willemite-II Si3N4 (space group I-43d), neutral Si vacancy, 28-atom cell / GGA-PBE / average outward movement of the atoms coordinating the defect site: 0.136 angstrom / maximum host-atom displacement: 0.163 angstrom
MgCdZnS3 (space group P3m1), neutral Mg-on-Zn antisite, 24-atom cell / GGA-PBEsol / average outward movement of the atoms coordinating the defect site: 0.080 angstrom / maximum host-atom displacement: 0.084 angstrom
ordered Li₃OCl₀.₅Br₀.₅ (space group P4/mmm), neutral chlorine on the bromine site (ClBr), 40 atoms/cell / r2SCAN meta-GGA / average outward movement of the atoms coordinating the defect site: -0.026 angstrom / maximum host-atom displacement: 0.035 angstrom
BaTaNb₂O₆ (space group Amm2), neutral vacant niobium site (VNb), 30 atoms/cell / DFT-LDA / average outward movement of the atoms coordinating the defect site: 0.913 angstrom / maximum host-atom displacement: 2.179 angstrom